Q: What does r2SCAN with HSE06 band edges give for the Lu vacancy (VLu) in fergusonite LuTaO4 in C2/c, No. 15 (under the most favorable growth conditions for the defect)?
A: The formation energy (EF = Eg/2) is 1.80 eV.

Q: What does r2SCAN with HSE06 band edges give for N on S's site in Ca2P2S6 in P21/c (site 4e at 0.08 0.19 0.93)?
A: The unpaired-electron count n_unp at a net charge of +1 is 0.00, the unpaired-electron count n_unp at a net charge of 0 is 1 and the unpaired-electron count n_unp at a net charge of -1 is 0.00.

Task: estimate the r2SCAN with HSE06 band edges result for the Ba vacancy (VBa) in ordered BaHf0.5Ti0.5O3 in P4mm, No. 99.
Answer: trap level Et − Ev (+2/+1) 0.39 eV and trap depth Ec − Et (+2/+1) 3.67 eV

Q: What does HSE06 hybrid DFT give for O-site F (FO) in ZnAs2O4 in P21/c, No. 14 (at (0.5, 0.24, 0.69) on a 4e lattice site)?
A: The trap level Et − Ev (+1/0) is 3.20 eV, the trap depth Ec − Et (+1/0) is 1.64 eV, the trap level Et − Ev (0/-1) is 3.61 eV and the trap depth Ec − Et (0/-1) is 1.23 eV.

Q: What does r2SCAN with HSE06 band edges give for the F vacancy (VF) in K2AlF5·H2O in Cmcm, No. 63 (at (0.2, 0, 0) on a 8e lattice site)?
A: The ZPL energy for hole capture by the 0 charge state is 6.36 eV, the relaxation energy for hole capture in charge state 0 is 2.38 eV, the ⟨ħω⟩ (h⁺ capture, initial q = 0) is 58 meV, the lower bound on the electron–phonon coupling strength (Huang–Rhys S) for hole capture at defect charge 0 is 41.0, the classical barrier for nonradiative hole capture in charge state 0 is 1.66 eV and the free-to-bound emission peak (radiative hole capture, initial q = 0) is 3.98 eV.

Q: What does r2SCAN meta-GGA give for the (101) surface of SrCu2(SeO3)2Cl2 in P21 (ending in CuCl over SeO, from the bulk band edges)?
A: The ionization energy is 6.44 eV.

Task: estimate the r2SCAN meta-GGA result for the Ba9Nb10O30 (100) surface in P-1, No. 2 (terminated by a half layer of O, with Ba2Nb2O2, 4 O, Ba2Nb2O2, 4 O and BaNb2O2 beneath).
Answer: WF 2.59 eV

Task: estimate the r2SCAN+U result for the FeB2O4 (001) surface in P-1, No. 2 (O-terminated, with B beneath).
Answer: m_loc of the uppermost Fe sites 3.39 μB

Q: What does HSE06 hybrid DFT give for Ge-site Sb (SbGe) in pseudowollastonite-type BaGeO3 (8f lattice site located at 0.12, 0.46, 0.25)?
A: The trap level Et − Ev (+1/0) is 3.14 eV, the trap depth Ec − Et (+1/0) is 2.28 eV, the trap level Et − Ev (0/-1) is 3.47 eV and the trap depth Ec − Et (0/-1) is 1.94 eV.

Task: estimate the r2SCAN meta-GGA result for the MnFe2B4 (011) surface in Immm, No. 71 (Mn-terminated, with B beneath).
Answer: WF 4.37 eV

Task: estimate the r2SCAN with HSE06 band edges result for N-site Si (SiN) in zinc-blende AlN (under the most favorable growth conditions for the defect) (remark: further charges may be stable).
Answer: E_f(q = +3, EF = E_VBM) 0.77 eV, E_f(q = +2, EF = E_VBM) 1.91 eV, E_f(q = +1, EF = E_VBM) 3.54 eV, E_f(q = 0, EF = E_VBM) 5.94 eV and E_f(q = -1, EF = E_VBM) 9.20 eV

Q: What does r2SCAN meta-GGA give for the V5Sb4 (310) surface in I4/m, No. 87 (Sb-terminated, with V, Sb and V beneath)?
A: The average surface stress (fxx + fyy)/2 (positive in tension) is 0.8 N/m.

Q: What does HSE06 hybrid DFT give for I on Se's site in Si2Se in Cmcm?
A: The trap level Et − Ev (+1/0) is 0.45 eV and the trap depth Ec − Et (+1/0) is 0.06 eV.

Task: estimate the r2SCAN with HSE06 band edges result for As on P's site in MgSiAsP in I212121 (in the growth that favours it most).
Answer: formation energy (EF = Eg/2) 0.00 eV

Q: What does HSE06 hybrid DFT give for the (011) surface of SrP2O6 in P21/c (ending in half a plane of O over O, PO, half a plane of O and O, from the bulk band edges)?
A: The ionization energy is 10.64 eV.

Q: What does r2SCAN meta-GGA give for Gd2RuO6 in C2/c?
A: The enthalpy of formation is -2.55 eV atom⁻¹.